Crystal  Symmetry  Case  Theory  Length of the most stretched Co–Si bond at 0% shear strain [angstrom]  Length of the most stretched Co–Si bond at 1.4% shear strain [angstrom]  Length of the most stretched Co–Si bond at 3.5% shear strain [angstrom]  Length of the most stretched Co–Si bond at 7% shear strain [angstrom]  Length of the most stretched Co–Si bond at 10.5% shear strain [angstrom]
CoSi2  Fm-3m  fluorite-type structure, in shear on (001) along [110], other stresses relaxed  DFT (r2SCAN)  2.300  2.307  2.316  2.333  2.349